DFT results

clean NiSi(010) surface (indexed in Pnma with b as the shortest axis), C atom (bonded to N and 3 C) of intact adsorbed Ta(NtBu)(NEt2)3, at a coverage of 0.44/nm² by r2SCAN+rVV10 (remark: the thin slab distorts; the surface is metastable, as it has a lower form) => bond length C-N 1.44 Å, bond length C-C 1.53 Å, height above the adsorbate-free surface's top heavy atom 6.0 Å
ruthenium (0001) bearing a complete H adlayer in the fcc positions, C atom (bonded to N and 3 C; one of 2 alike) of intact adsorbed SiH2(NHtBu)2, at a coverage of 0.63/nm² by r2SCAN+rVV10 (remark: at best metastable, as a reacted form is lower) => bond length C-N 1.48 Å, bond length C-C 1.53 Å, height above the adsorbate-free surface's top heavy atom 4.4 Å